{"compound": "β-N₄Si₃", "system": "vacancy on the silicon sublattice, total magnetic moment 1 μB for q = -1 and 0 μB for q = -2", "method": "HISS + one-dimensional multiphonon theory with HSE06 coupling", "remark": "from an extrapolated curve; other routes probably dominate; such values missed their lab check badly, and real capture can be far faster", "hole trapping cross-section at 300 K, direct multiphonon mechanism, trap charge -2 before capture [cm²]": 2.1e-15}
{"compound": "GaInO₄Zn", "space_group": "P2/m, monoclinic", "system": "oxygen–zinc divacancy (V_O–V_Zn), with an ordered cation distribution, O site with local environment 2 Ga + 2 Zn, mean neighbour distance 1.99 Å, net spin moment 0 μB when the charge is +2 and 1 μB when it is +1, in a metastable geometry when it is +1", "method": "HISS + one-dimensional multiphonon theory with HSE06 coupling", "remark": "one charge is never the lowest (negative U); from an extrapolated curve; other routes probably dominate; near or past the s-wave limit, so it only shows fast capture; such values missed their lab check badly, and real capture can be far faster", "electron trapping cross-section at 300 K, direct multiphonon mechanism, trap charge +2 before capture [cm²]": 3.1e-14}
{"compound": "monoclinic HfO₂", "space_group": "P2₁/c, monoclinic", "system": "substitutional selenium impurity at the oxygen site, 4-coordinate O site, mean O–Hf bond length 2.20 Å, spin-only moments 0 μB (charge +4) and 1 μB (charge +3), charge +3 in a higher-lying local minimum", "method": "r2SCAN + one-dimensional multiphonon theory with HSE06 coupling", "remark": "it has rearranged away from the named sites; one charge is never the lowest (negative U); from an extrapolated curve; other routes probably dominate; such values missed their lab check badly, and real capture can be far faster", "electron trapping cross-section at 300 K, direct multiphonon mechanism, trap charge +4 before capture [cm²]": 2e-15}
{"compound": "Ge-I", "system": "substitutional manganese atom, total magnetic moment 4 μB for q = -1 and 5 μB for q = -2", "method": "r2SCAN + one-dimensional multiphonon theory with HSE06 coupling", "remark": "the carrier changes its orbital on the way; from an extrapolated curve; other routes probably dominate; such values missed their lab check badly, and real capture can be far faster", "hole trapping cross-section at 300 K, direct multiphonon mechanism, trap charge -2 before capture [cm²]": 7.7e-23}
{"compound": "alpha-Al2O3", "space_group": "R-3c", "system": "interstitial C, net spin 1 μB at charge +1 and 0 μB at charge 0, in a metastable form at charge 0", "method": "HSE06 + one-dimensional multiphonon theory", "remark": "one charge is never the lowest (negative U); one vibration describes it poorly; other routes probably dominate; depends on where the coupling is taken; such values missed their lab check badly, and real capture can be far faster", "electron trapping cross-section at 300 K, direct multiphonon mechanism, trap charge +1 before capture [cm²]": 3.7e-15, "electron trapping cross-section at 150 K, direct multiphonon mechanism, trap charge +1 before capture [cm²]": 6.8e-15, "electron trapping cross-section at 450 K, direct multiphonon mechanism, trap charge +1 before capture [cm²]": 3.2e-15, "direct multiphonon rate coefficient for electron capture at T = 300 K into the defect with initial charge q = +1 [cm³/s]": 7.1e-08, "thermal activation energy of σ_n near 300 K, electron capture at q = +1 [eV]": -0.02}
{"compound": "α-GaN", "system": "lithium-vacancy pair (Li_Ga–V_N), net spin moment: 1 μB for charge 0, 0 μB for charge -1, metastable defect configuration for charge -1", "method": "HISS + one-dimensional multiphonon theory with HSE06 coupling", "remark": "one charge is never the lowest (negative U); from an extrapolated curve; near or past the s-wave limit, so it only shows fast capture; such values missed their lab check badly, and real capture can be far faster", "hole trapping cross-section at 300 K, direct multiphonon mechanism, trap charge -1 before capture [cm²]": 2.7e-15}
{"compound": "α-quartz O₂Si", "space_group": "P3₂21, trigonal", "system": "substitutional antimony impurity at the silicon site, net spin moment: 1 μB for charge 0, 0 μB for charge -1, metastable defect configuration for charge 0", "method": "HSE06 + one-dimensional multiphonon theory", "remark": "such values missed their lab check badly, and real capture can be far faster", "electron trapping cross-section at 300 K, direct multiphonon mechanism, trap charge 0 before capture [cm²]": 5.2e-21, "electron trapping cross-section at 150 K, direct multiphonon mechanism, trap charge 0 before capture [cm²]": 6e-22, "electron trapping cross-section at 450 K, direct multiphonon mechanism, trap charge 0 before capture [cm²]": 3.8e-20, "direct multiphonon rate coefficient for electron capture at T = 300 K into the defect with initial charge q = 0 [cm³/s]": 8.7e-14, "thermal activation energy of σ_n near 300 K, electron capture at q = 0 [eV]": 0.11}
{"compound": "beta-Ga₂O₃", "system": "nitrogen at an interstitial site, net spin moment: 1 μB for charge 0, 0 μB for charge -1, metastable defect configuration for charge 0", "method": "HSE06 + one-dimensional multiphonon theory", "remark": "the carrier changes its orbital on the way; such values missed their lab check badly, and real capture can be far faster", "electron trapping cross-section at 300 K, direct multiphonon mechanism, trap charge 0 before capture [cm²]": 1.8e-16, "electron trapping cross-section at 150 K, direct multiphonon mechanism, trap charge 0 before capture [cm²]": 2.9e-16, "electron trapping cross-section at 450 K, direct multiphonon mechanism, trap charge 0 before capture [cm²]": 1.2e-16, "direct multiphonon rate coefficient for electron capture at T = 300 K into the defect with initial charge q = 0 [cm³/s]": 4e-09, "thermal activation energy of σ_n near 300 K, electron capture at q = 0 [eV]": -0.02}
{"compound": "c-Si", "system": "divacancy (V_Si–V_Si), total magnetic moment 0 μB for q = 0 and 1 μB for q = -1", "method": "HSE06 + one-dimensional multiphonon theory", "remark": "may be a broken-symmetry spin state; the spin is unsure; from an extrapolated curve; such values missed their lab check badly, and real capture can be far faster", "electron trapping cross-section at 300 K, direct multiphonon mechanism, trap charge 0 before capture [cm²]": 9.2e-16, "electron trapping cross-section at 150 K, direct multiphonon mechanism, trap charge 0 before capture [cm²]": 3.2e-16, "electron trapping cross-section at 450 K, direct multiphonon mechanism, trap charge 0 before capture [cm²]": 1.4e-15, "direct multiphonon rate coefficient for electron capture at T = 300 K into the defect with initial charge q = 0 [cm³/s]": 1.9e-08, "thermal activation energy of σ_n near 300 K, electron capture at q = 0 [eV]": 0.03}
{"compound": "HfZrO4", "space_group": "Pc", "system": "Pt on Hf's site, net spin 0 μB at charge -2 and 1 μB at charge -3, in a metastable form at charge -2", "method": "DD-r2SCAN + one-dimensional multiphonon theory with HSE06 coupling", "remark": "it has rearranged away from the named sites; one charge is never the lowest (negative U); from an extrapolated curve; other routes probably dominate; such values missed their lab check badly, and real capture can be far faster", "electron trapping cross-section at 300 K, direct multiphonon mechanism, trap charge -2 before capture [cm²]": 1.8e-19}
{"compound": "wurtzite OZn", "system": "oxygen divacancy (V_O–V_O), total magnetic moment 1 μB for q = +3 and 0 μB for q = +2", "method": "r2SCAN + one-dimensional multiphonon theory with HSE06 coupling", "remark": "one charge is never the lowest (negative U); the pair isn't bound at some charges; one charge would lose its carrier to a band; other routes probably dominate; such values missed their lab check badly, and real capture can be far faster", "electron trapping cross-section at 300 K, direct multiphonon mechanism, trap charge +3 before capture [cm²]": 1.6e-14}
{"compound": "4H-CSi", "system": "substitutional tungsten impurity at the silicon site, Si_k site, net magnetic moment 0 μB when the charge is +2 and 1 μB when it is +1", "method": "r2SCAN + one-dimensional multiphonon theory with HSE06 coupling", "remark": "other routes probably dominate; such values missed their lab check badly, and real capture can be far faster", "hole trapping cross-section at 300 K, direct multiphonon mechanism, trap charge +1 before capture [cm²]": 1.7e-20}
{"compound": "m-O₂Zr", "system": "substitutional tungsten impurity at the zirconium site, total magnetic moment 0 μB for q = +2 and 1 μB for q = +1", "method": "HISS + one-dimensional multiphonon theory with HSE06 coupling", "remark": "other routes probably dominate; such values missed their lab check badly, and real capture can be far faster", "electron trapping cross-section at 300 K, direct multiphonon mechanism, trap charge +2 before capture [cm²]": 5.3e-20}
{"compound": "3C-GaP", "system": "substitutional ruthenium impurity at the gallium site, total magnetic moment 2 μB for q = -1 and 3 μB for q = -2", "method": "DD-r2SCAN + one-dimensional multiphonon theory with HSE06 coupling", "remark": "the spin is unsure; such values missed their lab check badly, and real capture can be far faster", "electron trapping cross-section at 300 K, direct multiphonon mechanism, trap charge -1 before capture [cm²]": 7.7e-19}
{"compound": "bixbyite In₂O₃", "system": "vacancy on the indium sublattice, 6-coordinate In site, mean In–O bond length 2.18 Å, spin-only moments 1 μB (charge -2) and 0 μB (charge -3), charge -2 in a higher-lying local minimum", "method": "r2SCAN + one-dimensional multiphonon theory with HSE06 coupling", "remark": "one charge is never the lowest (negative U); the host also self-traps holes; from an extrapolated curve; other routes probably dominate; such values missed their lab check badly, and real capture can be far faster", "hole trapping cross-section at 300 K, direct multiphonon mechanism, trap charge -3 before capture [cm²]": 4.6e-17}